Simulation summary

* bare (100) face of TiN, surface Ti atom (bonded to 5 N, and to O of the adsorbate; 0.5 Å above the adsorbate-free surface's top heavy atom) beside reacted N2O (split into N2 (on Ti) and O (on Ti)), coverage 0.86 per nm²: r2SCAN on r2SCAN+rVV10 geometries (remark: other products may be lower) ground-state Bader charge of Ti 1.99 e, final-state partial charge on Ti from Bader analysis, including the charge of the core hole 1.69 e
* hydroxylated anatase TiO2(001) surface (4.7 terminal OH/nm²), Ti atom (in C4H13N2OTi; bonded to 2 N and O, and to 2 O of the surface) of the adsorbed product of the step O-Ti(NMe2)3* + H2O → O-Ti(NMe2)2(OH)* + HNMe2 (earlier: Ti(NMe2)4 binds at O-H and loses NMe2 as HNMe2), coverage 0.78 per nm²: r2SCAN on r2SCAN+rVV10 geometries (remark: the real surface's full reconstruction is left out; the product may have lower forms) ground-state Bader charge of Ti 2.15 e, final-state partial charge on Ti from Bader analysis, including the charge of the core hole 1.91 e, Bader electron gain ΔN of the adsorbate in response to core ionization (overestimates the transferred charge) 0.31
* clean (001)-oriented C54 TiSi2 surface, surface Ti atom (bonded to 7 Si, and to O and N of the adsorbate; 0.1 Å above the adsorbate-free surface's top heavy atom) beside intact adsorbed N2O, coverage 0.64 per nm²: r2SCAN on r2SCAN+rVV10 geometries (remark: the thin slab distorts; the surface is metastable, as it has a lower form; at best metastable, as a reacted form is lower) ground-state Bader charge of Ti 1.46 e, final-state partial charge on Ti from Bader analysis, including the charge of the core hole 1.06 e
* monoclinic HfO2(010) between TiN(001) electrodes, Ti atom (bonded to 5 N at 1.99 to 2.14 Å and 1 F at 2.16 Å; bonded to the added F; in the electrode's outer plane) at interstitial F (2.0 Å into the monoclinic HfO2(010) from the electrode's outer plane) in a stack: r2SCAN meta-GGA (remark: one small model of the interface; the stack has a lower, rebuilt form; includes a wider rearrangement of the stack; atoms move off their sites) ground-state Bader charge of Ti 1.88 e